DFT results

Crystal	Space group	System	Method	Remark	Result
ruthenium metal	P6_3/mmc	random distribution of Ge on the Ru sublattice, defect-to-lattice-site ratio 6.2:100	LDA on PBEsol geometries	-	density of states at the Fermi level 0.81 states/(eV atom)
Mo3Si	Pm-3n	free-standing 1.16 nm thick (100) film, 9 atomic layers, both faces Mo/Si-terminated	RPBE on rescaled r2SCAN geometries	-	density of states at the Fermi level 0.614 states/(eV atom)
aluminum	Fm-3m	random distribution of Sn on the Al sublattice, defect-to-lattice-site ratio 12.0:100	GGA-PBEsol	-	density of states at the Fermi level 0.43 states/(eV atom)
iron disilicide	P4/mmm	random distribution of Si on the Fe sublattice, starting from ferromagnetic order, with defects on 19% of iron positions, or 6.2 out of 100 sites in the crystal	r2SCAN on PBEsol geometries	a cell changed shape, which a film might not allow; this functional tends to overestimate metals' moments	density of states at the Fermi level 0.25 states/(eV atom)
tantalum mononitride	Fm-3m	free-standing [110] nanowire (d = 0.78 nm), 14 atoms per unit cell, composition Ta7N7	PBEsol on rescaled r2SCAN geometries	-	density of states at the Fermi level 0.230 states/(eV atom)
OsAl	Pm-3m	free-standing 0.45 nm diameter [110] nanowire, 5 atoms per repeat, as Al3Os2	PBEsol on rescaled r2SCAN geometries	partly reconstructed from the ideal cut	density of states at the Fermi level 1.12 states/(eV atom)
nickel monoaluminide	Pm-3m	random distribution of Sn on the Al sublattice, 11.8 defects per 100 lattice sites, i.e. 24% of the Al sublattice	r2SCAN on PBEsol geometries	-	density of states at the Fermi level 0.32 states/(eV atom)
hafnium mononitride	Fm-3m	self-supporting film (orientation (110), thickness 0.64 nm), 4-atomic-layer-thick film	RPBE on rescaled r2SCAN geometries	functionals differ widely on its moments; another spin state competes	density of states at the Fermi level 0.380 states/(eV atom)
gold	Fm-3m	self-supporting film (orientation (111), thickness 0.71 nm), slab of 3 atomic layers, ordered Cl adlayer (6.8 atoms/nm²) on the top surface	PBEsol + non-self-consistent spin-orbit coupling on rescaled r2SCAN geometries	-	N(EF) per atom of the conductor 0.434 states/(eV atom)
rhenium	P6_3/mmc	self-supporting film (orientation (10-11), thickness 1.05 nm), 10-atomic-layer slab, Re-terminated on both sides with an unrelaxed first interlayer spacing of 0.35 Å	RPBE on rescaled r2SCAN geometries	-	density of states at the Fermi level 0.910 states/(eV atom)
cobalt	P6_3/mmc	self-supporting film (orientation (0001), thickness 0.79 nm), slab of 4 atomic layers, ordered H adlayer (9.6 atoms/nm²) on the top surface	GGA-PBEsol	-	N(EF) per atom of the conductor 1.17 states/(eV atom)
NiSi2	Fm-3m	free-standing 0.62 nm thick (111) film, 6 atomic layers, both faces Si-terminated and cut 0.78 Å above the next Ni layer	r2SCAN meta-GGA	magnetic here, unlike the bulk, perhaps spuriously; another spin state competes	density of states at the Fermi level 0.445 states/(eV atom)
copper	Fm-3m	random distribution of Pd on the Cu sublattice, defect-to-lattice-site ratio 5.8:100	GGA-PBEsol	-	density of states at the Fermi level 0.30 states/(eV atom)
Cu3Al	Pmmn	free-standing 0.64 nm thick (010) film, with the a axis shorter than b, 5 atomic layers, both faces Al/Cu-terminated	RPBE on rescaled r2SCAN geometries	-	density of states at the Fermi level 0.483 states/(eV atom)
titanium disilicide	Fddd	random distribution of Ni on the Ti sublattice, 2.9 defects per 100 lattice sites, i.e. 9% of the Ti sublattice	LDA on PBEsol geometries	-	density of states at the Fermi level 0.37 states/(eV atom)